With N12, we obtain for Na2HgSnSe2S2 (C2, no. 5) a conduction-band effective mass of 0.26 m0. Calculations on NaHgSbS4 (I-4, no. 82) with DFT-LDA yield a conduction-band effective mass of 0.34 m0. With DFT-LDA, we obtain for InScO3 (R3c, no. 161) a conduction-band effective mass of 0.39 m0. With optB88-vdW, we obtain for Cs2PdCl4 (P4/mmm, no. 123) (remark: doubtful) a conduction-band effective mass of 1.25 m0. Calculations on Al2CTe (I-42d, no. 122) with WC yield a conduction-band effective mass of 0.29 m0. Calculations on LaAgCdSb2 (P3m1, no. 156) with optB88-vdW (remark: doubtful: the gap is so narrow that the bands may be inverted) yield a conduction-band effective mass of 0.27 m0. Calculations on PbTi2O5 (Pmmn, no. 59) with BEEF-vdW (remark: doubtful) yield a conduction-band effective mass of 1.66 m0. Calculations on In4AlAs5 (Imm2, no. 44) with mBJ yield a conduction-band effective mass of 0.07 m0. With LAK, we obtain for Sc3In3AlN7 (R3m, no. 160) a conduction-band effective mass of 0.56 m0. With r²SCAN+D3(BJ), we obtain for AgInSiTe4 (I-4, no. 82) (remark: doubtful) a conduction-band effective mass of 0.51 m0. With rVV10, we obtain for Pb2SnI6 (R-3m) a conduction-band effective mass of 0.31 m0. Calculations on ZrTi2Pd3Si3 (P3m1, no. 156) with r2SCAN meta-GGA yield a conduction-band effective mass of 1.00 m0.